Ti4RuPd intermetallic (No. 123) was studied in MACE-MPA-0 (machine-learned potential), where its energy of formation equals -0.49 eV/atom.
Within optB88-vdW, C20H17ClN2O4 (No. 1) (at 2 gigapascals) (remark: doubtful) is found to have a mean electron mass of 5.36 m_e.
YZn2SbO6 (No. 146) was studied in r2SCAN meta-GGA, where its energy of formation equals -2.24 eV/atom.
Ba2CaNAs (P4/mmm) was studied in r2SCAN meta-GGA, where its density equals 4.700 g/cm³, its mean distance to the nearest neighbour equals 2.778 Å and its lattice constant c equals 4.813 Å.
Within HSE06 hybrid DFT, Zn4SiGe3O12 (No. 8) (biaxially strained by +3% in the (010) plane) is found to have a volume of 14.7 Å³/atom.
Within HSE06 hybrid DFT, Pb7S5Se2 (C2/m) (+3% biaxial strain in the (001) plane) is found to have a volume of 28.3 Å³/atom.
μ-Nb6Fe7 was studied in r2SCAN meta-GGA, where its density of states within about 0.4 eV of the Fermi level equals 0.913 states/eV per atom, its spin polarisation near the Fermi level equals 10.82 % and its largest spin moment on one atom equals 2.726 μB.
Pt2Ni2GeSi3 (Pm) was studied in r2SCAN meta-GGA, where its lattice constant a equals 5.413 Å, its lattice constant b equals 3.475 Å, its lattice constant c equals 5.868 Å, its density equals 9.995 g/cm³, its mean distance to the nearest neighbour equals 2.346 Å and its β of the conventional cell equals 90.19 °.
Ta5Cr2 intermetallic (No. 166) (+1.5% biaxial (0001) strain at constant perpendicular cell length) was studied in WC, where its density of states within about 0.2 eV of the Fermi level equals 1.075 states/eV per atom.
Within PET-OMat-S (machine-learned potential), BaLa2Pt intermetallic (No. 166) is found to have a lowest optical phonon at the zone centre (negative if imaginary) of 24.65 cm⁻¹.
ScB3N4 (Cm) was studied in GFN1-xTB (tight binding), where its bulk modulus equals 99 GPa.
Mn4SnC2As (No. 187) (constrained to the Mn4GeC2As lattice) was studied in PBEsol+DMFT, where its largest lasting moment of a d shell in the paramagnet equals 1.192 μB, its largest instantaneous moment of a d shell equals 2.184 μB and its mass enhancement of the quasiparticles equals 2.534.
Within BEEF-vdW, Cd3BeSe4 (cadmium beryllium selenide) (No. 160) is found to have a mean electron mass of 0.09 m_e.
Within r2SCAN meta-GGA, Zr3PtPdNiAl3 (No. 190) is found to have an energy of formation of -0.89 eV/atom.
MoCo3 intermetallic (No. 166) (constrained to the TaCo3 lattice) was studied in GGA-PBEsol, where its calculated band gap equals 0.00 eV.
Within GGA-PBEsol, Pb4Zn2N2AsP (No. 6) is found to have an energy of formation of 0.19 eV/atom.
La2Rh4FeSb3 (lanthanum rhodium iron antimonide) (No. 115) was studied in PBEsol+DMFT, where its largest lasting moment of a d shell in the paramagnet equals 2.714 μB and its largest instantaneous moment of a d shell equals 2.877 μB.
Within GGA-PBEsol, Ca2MgSbBi (No. 36) is found to have a shear modulus (Hill average) of 23.28 GPa, a Young's modulus (Hill average) of 57.37 GPa, a Poisson's ratio (Hill average) of 0.232, a longitudinal speed of sound in a polycrystal of 3.689 km/s, a transverse speed of sound in a polycrystal of 2.179 km/s and an elastic Debye temperature of 232.7 K.
Within HSE06 hybrid DFT, copper indium diselenide (No. 166) (biaxially strained by +3% in the (0001) plane) is found to have a density of states within about 0.2 eV of the Fermi level of 0.225 states/eV per atom, a mean Fermi velocity of 3.643 10⁵ m/s, an energy relative to the unstrained cell of 14.16 meV/atom and a mean in-plane stress, positive in tension of 3.616 GPa.
Within r2SCAN meta-GGA, Hg3STe2 (No. 44) is found to have a density of 7.641 g/cm³, a lattice constant a of 4.515 Å, a lattice constant c of 6.311 Å and a mean distance from the Hg site to its 4 nearest neighbours of 2.761 Å.
Within PET-OMat-S (machine-learned potential), CrTe2F (No. 166) (remark: without LO-TO splitting) is found to have a top optical phonon of 222 cm-1.
Within GGA-PBEsol, Sn3P4 (P-43m) is found to have an energy of formation of 0.06 eV/atom.
Within GGA-PBEsol, a two-dimensional structure of TaReS2Se2 (remark: doubtful) is found to have an ionization energy of 5.78 eV.
Within r2SCAN meta-GGA, Ga2PAs (No. 115) (remark: without LO-TO splitting) is found to have a top optical phonon of 367 cm-1.